DFT results

Compound; Space group; Case; Functional; Result
InGaAl6N8; Pm, No. 6; neutral vacant nitrogen site (site 1 of 8), supercell size: 32 atoms; PBEsol; "mean radial displacement of the defect's first coordination shell (positive outward) -0.063 Å; maximum atomic displacement in the host lattice 0.350 Å"
Co3NiSi4; R3; -; PBE; near-Fermi-level density of states (DOS, window half-width ≈ 0.4 eV) 0.341 states/eV per atom